Crystal  Symmetry  Case  Theory  Remark  Result  measured
Sr$_3$PdCu  P2$_1$/m, no. 11  (010) facet, 8.3 Å thick film  r²SCAN  -  mean nearest-neighbour distance 2.827 Å; height difference between the highest and lowest nuclei in the film 6.591 Å; shortest interatomic distance d$_{min}$ 2.531 Å  -
tetragonal lead titanate  -  -  G0W0+BSE  -  ground-state direct-exciton binding energy 0.510 eV; spectral reflectance at 589 nm 16.54 %; 589 nm refractive index 2.371  refractive index = 2.668 (ceramic, at 633 nm)
rutile titanium dioxide  P4$_2$/mnm, no. 136  -  HSE  -  calculated energy gap 3.42 eV  band gap = 3.0 eV (rutile, direct)
CuHfP2  P4/nmm  (101) surface, 9.9 Å film  optB88-vdW  -  near-Fermi-level density of states (DOS, window half-width ≈ 0.2 eV) 0.436 states/eV per atom  -
WPd$_7$  I4/mmm, no. 139  Cu at the Pd position (Cu$_\text{Pd}$) (next to 8 Pd and 4 W), with 3.57% copper  r²SCAN  -  near-Fermi-level density of states (DOS, window half-width ≈ 0.4 eV) 0.769 states/eV per atom  -
Al$_2$BAs$_3$  Imm2, no. 44  (010) facet, 11.4 Å thick film  WC  -  ionization potential 4.61 eV  -
BaGa$_4$O$_7$  Pmn2$_1$, no. 31  Pb at the Ga position (Pb$_\text{Ga}$) (site 2 of 2), substituted fraction x = 1/16  HSE  doubtful  calculated max. energy gap near E$_F$ 1.642 eV  -
Cu$_4$Si$_2$Se$_5$S  Cm, no. 8  -  GGA-PBEsol  -  E$_f$ -0.30 eV/atom  -
TiTaPt$_2$Al$_4$  Pmm2, no. 25  neutral Al vacancy (V$_\text{Al}$) (site 3 of 4), 32-atom simulation cell, with respect to the elemental phases  HSE  doubtful: it includes the strain energy of another functional's geometry  E$_f$ 2.36 eV  -
RuPd3Ge4  Pm  -  GGA-PBEsol  -  E$_f$ -0.46 eV/atom  -
L21 NbNi$_2$Sn  -  In at the Sn position (In$_\text{Sn}$), substituted fraction x = 1/8  r2SCAN+rVV10  -  near-Fermi-level density of states (DOS, window half-width ≈ 0.4 eV) 0.554 states/eV per atom  -
Ti$_5$Zn$_4$Al  P4/mmm, no. 123  -  PET-OMat-S (machine-learned potential)  -  softest optical mode frequency at q = 0 (negative if unstable) 66.49 cm⁻¹  -
InSbS$_3$  C2/m, no. 12  2D sheet, 2-layer  DFT-LDA  -  calculated minimum direct band gap 1.309 eV  -
Ta$_5$Mo$_4$Pt  P4/mmm, no. 123  (110) facet, 4.6 Å thick film  EAM (force field)  -  E$_{surf}$ 2.09 J/m^2  -
PdNi$_4$S$_8$  F$\bar{4}$3m, no. 216  (001) facet, 4.7 Å thick film  HSE  -  E$_{vac}$ − E$_{CBM}$ 5.35 eV  -
Ba$_2$Cu$_6$P$_3$  P$\bar{6}$2m, no. 189  (10$\bar{1}$0) facet, 6.7 Å thick film  HSE  -  E$_{vac}$ − E$_F$ 2.31 eV  -
MgPd$_6$Zn$_5$  Cmmm, no. 65  neutral Mg on the Zn site (Mg$_\text{Zn}$) (site 3 of 3), periodic cell with 36 atoms  r2SCAN+SOC  -  near-Fermi-level density of states (DOS, window half-width ≈ 0.4 eV) 0.247 states/eV per atom  -
Ge3Si5  I-42m  Sn substituting for Ge (site 1 of 2), 1 in 24  PET-MAD-S 1.6 (machine-learned potential)  -  ΔE$_{sub}$ 0.53 eV  -
La2LuScO6  P3m1  -  r²SCAN  -  volume per atom 14.2 A^3/atom  -
BaCa$_3$Al$_8$  P3m1, no. 156  -  GGA-PBEsol  -  near-Fermi-level density of states (DOS, window half-width ≈ 0.4 eV) 0.504 states/eV per atom  -
Hf$_3$Co$_2$Cu  P4/mmm, no. 123  -  BEEF-vdW  -  near-Fermi-level density of states (DOS, window half-width ≈ 0.4 eV) 0.928 states/eV per atom  -
ScZnSn  Pnma, no. 62  (010) facet, 4.3 Å thick film  HSE  -  calculated energy gap 0.00 eV  -
Mg$_2$ZnCd$_2$O$_5$  Cm, no. 8  -  SevenNet-0 (machine-learned potential)  -  transverse acoustic velocity v$_T$ in polycrystalline form 2.565 km s⁻¹; Debye temperature derived from elastic moduli 356.3 K  -
Lu$_4$Hf$_3$O$_{12}$  P$\bar{1}$, no. 2  (100) facet, 12.0 Å thick film  HSE  -  E$_{vac}$ − E$_{CBM}$ 1.56 eV  -
ScTl$_5$S$_4$  C2/m, no. 12  -  TASK  -  average electron effective mass 0.42 mₑ  -
SC16 gallium arsenide  -  -  r2SCANh  -  calculated max. energy gap near E$_F$ 0.277 eV; calculated HOMO-LUMO gap 0.277 eV  GaAs (sphalerite, F-43m): band gap = 1.43 eV (at Γ)
Y$_3$Sc$_2$AlN$_6$  Cm, no. 8  -  GGA-PBEsol  -  B$_0$ 178 GPa  -
La2In  Pnma  (010) surface, 8.3 Å film  r2SCAN+SOC  -  near-Fermi-level density of states (DOS, window half-width ≈ 0.2 eV) 1.379 states/eV per atom  -
Sr2NiGe  R3m  Al substituting for Ge, 1 in 7  r²SCAN  -  a 4.227 Å; c 24.59 Å; ⟨d$_{NN}$⟩ (dopant site, 3-fold coordination) 2.448 Å; change in cell volume per atom -0.032 %  -
Ba$_2$Ag$_6$As$_5$  I4/mmm, no. 139  neutral Ba vacancy (V$_\text{Ba}$), periodic cell with 26 atoms  r²SCAN  -  mean outward relaxation of the nearest neighbours around the defect -0.108 Å; displacement d$_{max}$ of the most displaced host atom 0.301 Å  -
Sc$_6$S$_5$  C2/m, no. 12  -  optB88-vdW  -  volume per atom 18.6 A^3/atom  -
Nb$_2$Co$_2$In  P4/mbm, no. 127  (100) facet, 3.5 Å thick film  r²SCAN  -  net magnetic moment μ 0.69 μB/atom  -